Simulation summary

GGA-PBEsol gives a Zr atom occupying an In lattice site in D022 Pd3In (1 of 8 replaced) a density of states within about 0.4 eV of the Fermi level of 0.503 states/eV per atom.
r2SCAN+SOC predicts that cubic Zr3Zn3N [Fd-3m, No. 227] has a density of states within about 0.4 eV of the Fermi level of 0.606 states/eV per atom.
HSEsol gives trigonal Hf3Zr6Ti3Fe2Se4 [P31m, No. 157] a density of states within about 0.4 eV of the Fermi level of 0.505 states/eV per atom.
DFT-LDA predicts that a Cd atom occupying an Al lattice site (next to 10 Al and 3 Co) in hexagonal Co2Al5 [P63/mmc, No. 194] (1 of 20 replaced) has a density of states within about 0.4 eV of the Fermi level of 0.374 states/eV per atom.